First-principles data

BiUTaO6 [No. 2]; GGA-PBEsol; net magnetic moment 0.22 μB/atom